Task: estimate the HSE06 on r2SCAN geometries result for an In atom (neighbours O at 2.07, 2.09, 2.15, 2.16 and 2.25 Å; nearest metal Ga at 2.98 Å; 2.73 Å from the defect) at an O vacancy holding two H (charge +1; as two H on metals; the missing O was bonded to 1 In and 3 Zn; nearest metals Zn at 1.8 Å, In at 2.0 Å, Zn at 2.1 Å, Zn at 3.0 Å and Zn at 3.1 Å) in amorphous InGaZnO4 of low density (4.75 g/cm³) (remark: a learned potential made the glass; the structure isn't a minimum in HSE06; this method's Ga and In couplings were 30 to 70% too small in two measured radicals; the isotropic part lacks core polarization; this form is never the stable one in HSE06).
Answer: Fermi contact term for ¹¹⁵In -43.1 MHz, principal value of A(¹¹⁵In) with the smallest magnitude -41.0 MHz, principal ¹¹⁵In hyperfine coupling constant of intermediate magnitude -43.7 MHz and ¹¹⁵In A-tensor principal value (largest by absolute value) -44.7 MHz